CuGaTeSe (I212121), As on Te's site
functional: the study of a defect (r2SCAN+rVV10, against HSE06's band edges)
defect formation energy for a midgap Fermi level, minimized over the allowed atomic chemical potentials: 0.19 eV

thortveitite-type Mg₂As₂O₇
functional: r2SCAN+rVV10
bulk elastic modulus: 120 GPa

zinc-blende GaP (F-43m)
functional: r2SCAN+rVV10
energy separation to the next conduction band at the CBM: 0.56 eV
minimum VB1–VB2 splitting over states near the VBM: 0.00 eV
m_h* along the lightest direction: 0.40 m_0
effective hole mass m_h* along the direction of largest mass: 0.40 m_0
energy separation between the VBM and the opposite-spin valence band edge: 0.00 eV
splitting between the top two valence bands at the VBM: 0.00 eV
lab value: hole mass 0.67 m_e (300 K)

matlockite-type BaHCl
functional: DFT-HSE06
calculated smallest direct band-gap energy E_g,dir: 4.52 eV
calculated band-gap energy (incl. SOC): 4.51 eV

wurtz-kesterite Li₂ZnSnS₄
functional: DFT-r2SCAN
magnetic moment: 0.0 μB per atom

Ag8Al7O12(AsO4) (P1)
functional: r2SCANh
calculated electronic band gap: 2.1 eV

ZnTe (F-43m), neutral Te vacancy
functional: r2SCAN+rVV10
total magnetic moment change ΔM upon vacancy formation: 0.00 Bohr magnetons

TmRuP (Pnma)
functional: DFT-r2SCAN
bulk elastic modulus: 167 GPa

La₃YO₆ (R-3)
functional: DFT-HSE06
calculated smallest direct band-gap energy E_g,dir: 5.38 eV
calculated band-gap energy (incl. SOC): 5.37 eV

γ-Ca2SiO4 (Pnma)
functional: DFT-r2SCAN
high-frequency dielectric constant ε_∞: 2.82
frequency of the lowest-lying optic mode at the zone centre: 77 1/cm
highest zone-centre vibrational frequency including the LO shift: 1013 1/cm

Ir₃Si₅ (P2₁/c), sodium in an interstitial position
functional: the study of a defect (r2SCAN, against HSE06's band edges)
defect formation energy for a midgap Fermi level, minimized over the allowed atomic chemical potentials: 2.64 eV
ΔE_f of the interstitial (E_F at mid-gap, μ of the pure element): 2.64 eV

LaWBO6 (P21)
functional: r2SCAN+rVV10
formation energy per atom: -2.9 eV atom⁻¹

Zr₃P(510) slab (P4₂/n)
functional: DFT-PBEsol
work function φ: 3.5 eV

Sr₂PtGe (P2₁/m)
functional: r2SCAN+rVV10
volume: 28 Å³/atom

AuCu3-type GdSn₃
functional: DFT-r2SCAN
calculated electronic band gap: 0.0 eV

Na₃GeTe₃ (P2₁/c)
functional: r2SCAN+rVV10
ρ: 4.00 g/cm3
energy relative to the most stable decomposition products: 11 meV per atom
cohesion energy: 2.92 eV atom⁻¹
lab value: Na3GeTe3 (monoclinic): density 3.91 g/cm³ (X-ray density)